Simulation summary

ordered Ga0.5Al0.25In0.25As0.5Sb0.5 (Pm), 2 + 2 superlattice | PBEsol | average distance from Al to its 4 nearest neighbors 2.553 Å | average distance from In to its 4 nearest neighbors 2.685 Å
AlInGaP2As (Pmm2), 2 + 2 superlattice | PBE | average distance from Al to its 4 nearest neighbors 2.437 Å